Computed values

- bare Cu(111), surface Cu atom (bonded to 9 Cu, and to Al of the adsorbate; level with the adsorbate-free surface's top heavy atom; one of 2 alike) beside the adsorbed product of the step AlCl3 → AlCl2* + Cl*, coverage 1.14 per nm²: PBEsol ΔSCF on r²SCAN+rVV10 geometries (remark: its lab check passed, but had no case like this; the product may have lower forms) Cu 2p3/2 BE (vs. E<sub>F</sub>, one-point calibration to experiment) 932.99 eV, Cu 2p3/2 binding energy shift relative to the substrate peak 0.18 eV